compound  space group  system  functional  remark  result
Nb<sub>5</sub>Ni  Cmmm  -  optB86b-vdW  -  near-Fermi-level density of states (DOS, window half-width ≈ 0.2 eV) 1.013 states/eV per atom
Pb2MnO2Cl2  I4/mmm  -  LDA  -  near-Fermi-level density of states (DOS, window half-width ≈ 0.2 eV) 0.334 states/eV per atom; degree of spin polarisation around E<sub>F</sub> -59.71 %; highest spin moment of any atom 3.917 μB
MgRh<sub>2</sub>ZnGa<sub>2</sub>  P-3m1  -  r²SCAN  -  near-Fermi-level density of states (DOS, window half-width ≈ 0.2 eV) 0.370 states/eV per atom; polarization-averaged intraband plasma energy 6.277 eV; intraband plasma frequency ω<sub>p</sub> (E ∥ ab) 6.579 eV; Drude ħω_p (c-axis component) 5.626 eV; mean ρ<sub>0</sub> × λ over crystal directions 10.08 10⁻¹⁶ Ω m²; resistivity–mean free path product in the basal plane 9.449 10⁻¹⁶ Ω m²
VCu<sub>3</sub>  I4/mmm  at the lattice parameters of VNi<sub>3</sub>  r²SCAN  -  near-Fermi-level density of states (DOS, window half-width ≈ 0.2 eV) 0.701 states/eV per atom; Fermi-surface average of v<sub>F</sub> 2.392 10⁵ m/s; degree of spin polarisation around E<sub>F</sub> 49.06 %; highest spin moment of any atom 1.603 μB
NbRhCo<sub>4</sub>  F-43m  -  PBEsol+SOC  -  near-Fermi-level density of states (DOS, window half-width ≈ 0.2 eV) 1.558 states/eV per atom; highest spin moment of any atom 1.422 μB; magnitude of the largest atomic orbital magnetic moment 0.076 μB
YZn3Al4  P4/mmm  -  r²SCAN  -  near-Fermi-level density of states (DOS, window half-width ≈ 0.2 eV) 0.197 states/eV per atom
Pt7Ni  Fm-3m  +1% biaxial strain in the (001) plane  optB88-vdW  -  near-Fermi-level density of states (DOS, window half-width ≈ 0.2 eV) 1.745 states/eV per atom; degree of spin polarisation around E<sub>F</sub> -24.50 %; highest spin moment of any atom 0.863 μB
Sc<sub>2</sub>CrN<sub>3</sub>  I4/mmm  -  MN15-L  not the ground state  near-Fermi-level density of states (DOS, window half-width ≈ 0.2 eV) 0.106 states/eV per atom; degree of spin polarisation around E<sub>F</sub> 99.99 %; highest spin moment of any atom 3.147 μB
AlVW  P3m1  -  LAK  -  near-Fermi-level density of states (DOS, window half-width ≈ 0.2 eV) 0.308 states/eV per atom; Fermi-surface average of v<sub>F</sub> 4.599 10⁵ m/s
Zr<sub>3</sub>ScCd<sub>4</sub>  I4mm  -  HSE06  -  near-Fermi-level density of states (DOS, window half-width ≈ 0.2 eV) 0.401 states/eV per atom; Hill shear modulus 43.07 GPa; E<sub>VRH</sub> 109.4 GPa; stiffness matrix element C11 114.5 GPa; stiffness matrix element C12 52.28 GPa; stiffness matrix element C13 68.55 GPa
WC-type zirconium monotelluride  -  -  PBEsol  -  near-Fermi-level density of states (DOS, window half-width ≈ 0.2 eV) 0.144 states/eV per atom; Hill shear modulus 62.90 GPa; E<sub>VRH</sub> 157.4 GPa; stiffness matrix element C11 144.5 GPa; stiffness matrix element C12 63.19 GPa; stiffness matrix element C13 89.23 GPa
Rh<sub>3</sub>Ir  Pm-3m  -1.5% [001] uniaxial strain  r²SCAN  -  near-Fermi-level density of states (DOS, window half-width ≈ 0.2 eV) 1.208 states/eV per atom; Fermi-surface average of v<sub>F</sub> 5.316 10⁵ m/s; strain energy per atom 3.569 meV/atom; σ<sub>uniaxial</sub> (tensile > 0) -5.533 GPa
Sc2TiRu3Si3  Amm2  -  HSE06  -  near-Fermi-level density of states (DOS, window half-width ≈ 0.2 eV) 0.247 states/eV per atom
Ba2SrIn  P4/mmm  -  HSE06  -  near-Fermi-level density of states (DOS, window half-width ≈ 0.2 eV) 0.612 states/eV per atom; Fermi-surface average of v<sub>F</sub> 3.728 10⁵ m/s; Hill shear modulus 9.85 GPa; E<sub>VRH</sub> 23.86 GPa; stiffness matrix element C11 29.20 GPa; stiffness matrix element C12 5.34 GPa
ZrCoZn  Imma  -  PBEsol+SOC  -  near-Fermi-level density of states (DOS, window half-width ≈ 0.2 eV) 1.098 states/eV per atom
Cd2SnSiAs4  I-42m  +1.2% uniaxial strain along [100]  vdW-DF-cx  -  near-Fermi-level density of states (DOS, window half-width ≈ 0.2 eV) 0.118 states/eV per atom
HfCu2  P6/mmm  -  HSE06  -  near-Fermi-level density of states (DOS, window half-width ≈ 0.2 eV) 0.356 states/eV per atom; Fermi-surface average of v<sub>F</sub> 5.670 10⁵ m/s
L12 TiRh<sub>3</sub>  -  -  r²SCAN+rVV10  -  near-Fermi-level density of states (DOS, window half-width ≈ 0.2 eV) 0.870 states/eV per atom; Fermi-surface average of v<sub>F</sub> 4.225 10⁵ m/s
Zn5AgSi  P4/mmm  -  r²SCAN  -  near-Fermi-level density of states (DOS, window half-width ≈ 0.2 eV) 0.220 states/eV per atom
Y<sub>2</sub>CuZnP<sub>2</sub>O<sub>2</sub>  P-4m2  -  r²SCAN  -  near-Fermi-level density of states (DOS, window half-width ≈ 0.2 eV) 0.214 states/eV per atom
Hf<sub>2</sub>Nb<sub>2</sub>CN  Cmmm  -  r²SCAN  -  near-Fermi-level density of states (DOS, window half-width ≈ 0.2 eV) 0.454 states/eV per atom; polarization-averaged intraband plasma energy 4.226 eV; mean ρ<sub>0</sub> × λ over crystal directions 13.93 10⁻¹⁶ Ω m²
ZrWTi<sub>2</sub>  Fm-3m  -  r²SCAN  -  near-Fermi-level density of states (DOS, window half-width ≈ 0.2 eV) 1.771 states/eV per atom; Fermi-surface average of v<sub>F</sub> 3.462 10⁵ m/s; polarization-averaged intraband plasma energy 6.318 eV; mean ρ<sub>0</sub> × λ over crystal directions 5.238 10⁻¹⁶ Ω m²
Co2HfSi2  I4/mmm  -1% biaxial strain in the (110) plane  r²SCAN  -  near-Fermi-level density of states (DOS, window half-width ≈ 0.2 eV) 0.435 states/eV per atom; strain energy per atom 3.757 meV/atom; mean in-plane normal stress in the tension-positive convention -4.633 GPa
LuPd  Cmcm  -  HSE06  -  near-Fermi-level density of states (DOS, window half-width ≈ 0.2 eV) 0.481 states/eV per atom; Fermi-surface average of v<sub>F</sub> 6.266 10⁵ m/s